DFT results

Compound & Space group & Case & Functional & Remark & Result \\
\hline
Hf$_{3}$Zr$_{2}$S$_{8}$Te$_{2}$ & No. 164 & neutral vacancy on the sulfur sublattice (V$_{S}$) (site 1 of 4), 45-atom cell, from the pure elements & DFT-r2SCAN & doubtful: it includes the strain energy of another functional's geometry & defect formation enthalpy ΔH$_{f}$ 3.90 eV \\
TiWNi$_{2}$Si$_{2}$(0 1 0) & No. 11 & 5.4 Å film & GAM & - & mean density of states in a window of roughly ±0.2 eV centred on E$_{F}$ 0.834 states/eV per atom \\
CsBiSTe & R3m & (11-20) surface, 8.7 Å film & r²SCAN+D4 & - & conduction band minimum below the vacuum level 2.26 eV \\
Mn2Rh3Sb & P-3m1 & Cu substituting for Mn, 1 in 12 & DFT-PBEsol & - & unit cell dimension a 4.335 Å; unit-cell parameter c 5.345 Å; average distance from the dopant site to its 14 nearest neighbors 2.832 Å; per-atom volume change ΔV/V$_{0}$ -0.523 % \\
MnGa2O4 & C2/m & (110) surface, 8.6 Å film & r²SCAN+rVV10 & not the ground state & conduction band minimum below the vacuum level 3.91 eV \\
Cd$_{4}$Zn$_{3}$Te$_{7}$ & No. 44 & neutral copper at an interstitial site (Cu$_{i}$), 28-atom cell & r²SCAN+D4 & doubtful: the moment doesn't fit the electron count, so bands are partly filled on this k-mesh & total spin moment per cell 0.778 μ_B; largest on-site spin moment 0.146 μ_B \\
hcp Ru & P63/mmc & - & DFT-r2SCAN & - & mean density of states in a window of roughly ±0.4 eV centred on E$_{F}$ 0.777 states/eV per atom \\
InAl$_{3}$As$_{3}$P & No. 6 & - & PET-OMat-S (machine-learned potential) & - & isotropic aggregate V$_{S}$ 3.082 km s⁻¹; Debye characteristic temperature from elastic data 353.0 K \\
RbAlSbH & No. 160 & - & DFT-PBEsol & - & G$_{VRH}$ 17.00 GPa; Hill-averaged Young's modulus 42.28 GPa; stiffness matrix element C11 62.58 GPa; stiffness matrix element C12 23.66 GPa; stiffness matrix element C13 10.31 GPa \\
ScZrCu$_{4}$Ga$_{2}$(11-20) & No. 187 & 4.2 Å film & DFT-HSE06 & - & work function 4.08 eV \\
Sc$_{2}$TiRu$_{3}$Si$_{3}$(0 1 0) & No. 38 & 11.6 Å film & vdW-DF3-opt2 & - & mean density of states in a window of roughly ±0.2 eV centred on E$_{F}$ 0.644 states/eV per atom \\
SrSn$_{2}$Se$_{3}$ & - & (010)-oriented film, about 11 Å thick (on the ordered crystal's own axes) & DFT-HSE06 & - & ionization potential 4.64 eV \\
HfZr$_{3}$NbN$_{5}$(1 1 0) & No. 107 & 4.5 Å film & DFT (LDA) & doubtful: it includes the strain energy of another functional's geometry & surface formation energy 1.93 J/m2 \\
ZnGaAlSe3Te & P1 & neutral Zn-on-Ga antisite, 35-atom cell, from the pure elements & DFT-HSE06 & doubtful: it includes the strain energy of another functional's geometry & defect formation enthalpy ΔH$_{f}$ 1.15 eV \\
InAlBi2 & I-42d & (110) surface, 7.0 Å film & DFT-PBEsol & doubtful & work function 4.46 eV \\
BaYPd$_{2}$Ga$_{2}$ & No. 164 & - & DFT-r2SCAN & - & formation energy -0.80 eV/atom \\
Rb$_{4}$IrO$_{4}$(0 1 0) & No. 12 & 6.5 Å film & DFT-HSE06 & doubtful: two programs disagree under PBEsol & net magnetic moment μ 0.33 Bohr magnetons per atom \\
Zr$_{5}$TiBSb$_{2}$ & No. 38 & - & DFT-r2SCAN & - & average distance between Zr and its 2 nearest neighbours 2.771 Å \\
TaW$_{3}$Se$_{6}$Te$_{2}$ & No. 25 & - & DFT-HSE06 & - & mean density of states in a window of roughly ±0.4 eV centred on E$_{F}$ 0.173 states/eV per atom \\
Ta$_{7}$NbN$_{8}$ & No. 5 & carbon atom occupying a nitrogen lattice site (C$_{N}$) (site 4 of 4), 1 in 24 & r²SCAN+D3(BJ) & - & computed energy separation between the highest filled and lowest empty states 0.000 eV \\
Li4MoO5 & P-1 & Br substituting for O (site 2 of 5), 1 in 20 & DD-PBE0 & doubtful: differences from other cells or methods may come from unequal k-meshes, smearings or other settings & largest on-site spin moment 0.564 μ_B \\
HfSiO$_{4}$ & No. 141 & bromine atom occupying an oxygen lattice site (Br$_{O}$), 1 in 24 & SCAN & - & total spin moment per cell 1 μ_B; largest on-site spin moment 0.242 μ_B \\
Ti$_{3}$InN(0 1 0) & No. 12 & 8.3 Å film & DFT-r2SCAN & - & work function 3.81 eV \\
Cs2AgFeCl6 & Fm-3m & (110) surface, 7.1 Å film & AM05 & not the ground state & net magnetic moment μ 0.50 Bohr magnetons per atom \\
La$_{2}$Cu$_{4}$Zn$_{3}$Ga & No. 115 & neutral native gallium interstitial (Ga$_{i}$), 30-atom cell & TM & - & mean density of states in a window of roughly ±0.4 eV centred on E$_{F}$ 0.564 states/eV per atom \\
ZrTiSe$_{4}$ & No. 10 & silver atom occupying a zirconium lattice site (Ag$_{Zr}$), 1 in 4 & r²SCAN+rVV10 & - & unit cell dimension a 6.063 Å; lattice parameter b 3.591 Å; unit-cell parameter c 6.460 Å; average distance from the dopant site to its 6 nearest neighbors 2.691 Å; per-atom volume change ΔV/V$_{0}$ -1.659 % \\
CsRbCa$_{2}$H$_{6}$ & No. 225 & - & DFT-PBEsol & - & bulk modulus B$_{0}$ 26 GPa \\
Na3BS3 & C2/c & neutral Na vacancy (site 1 of 2), 28-atom cell & DFT-r2SCAN & - & mean radial displacement of the defect's first coordination shell (positive outward) -0.014 Å; largest atomic shift in the host crystal 0.260 Å \\
Mg$_{5}$La$_{2}$Y & No. 12 & zirconium atom occupying an yttrium lattice site (Zr$_{Y}$), 1 in 4 & DFT-HSE06 & - & mean density of states in a window of roughly ±0.4 eV centred on E$_{F}$ 0.642 states/eV per atom \\
Rb2Ag2SeTe & P-6m2 & Pt substituting for Ag (next to 3 Te), 1 in 8 & DFT-PBEsol & - & energy of substitution 0.40 eV \\
MnAu$_{3}$ & - & (0001)-oriented film, about 9 Å thick, with Cu for the outermost Au & DFT-HSE06 & - & net magnetic moment μ 1.18 Bohr magnetons per atom \\
HfZrCoAs(1 0 0) & No. 11 & 9.9 Å film & DFT-r2SCAN & - & ⟨d$_{NN}$⟩ 2.528 Å; distance between the top and bottom atomic planes of the slab 8.708 Å; shortest interatomic distance 2.439 Å \\